compound & symmetry & case & method & remark & lowest stable charge [e] \\
\hline
Si2ON2 & Cmc21 & C on N's site & DD-RSH-CAM & this method missed its lab check & -1 \\
MgAl2O4 spinel & Fd-3m, #227 & Cr_Al defect & r²SCAN with HSE06 band edges & a further charge may be stable; this method missed its lab check & -1 \\
4H-SiC & P63mc, #186 & Pd_i defect & HSE06 & a lower state may be missing; a further charge may be stable; this method missed its lab check & 0.00 \\
Al7 N8 Sc1 & Cm, #8 & P_Al defect, ordered alloy, Wyckoff position 2a, coordinated by 4 N at an average distance of 1.91 Å & r²SCAN with HSE06 band edges & a charge may not be stable; a further charge may be stable & -4 \\
orthorhombic Sb2Se3 & Pnma, #62 & Ga_Sb defect, 4c Wyckoff site, 5 Se neighbors, mean distance 2.84 Å & DD-RSH-CAM & a further charge may be stable; a charge may not be stable; a lower state may be missing & -2 \\
tungstenite (WS2) & P63/mmc, #194 & Cu_W defect & r²SCAN+rVV10 with HSE06 band edges & a lower state may be missing; this method missed its lab check & -2 \\
rutile TiO2 & P42/mnm, #136 & Pd_Ti defect & DD-RSH-CAM & a further charge may be stable; a lower state may be missing & -4 \\
Ga1 Sb1 & - & W_Ga defect & HSE06 & a charge may not be stable & -1 \\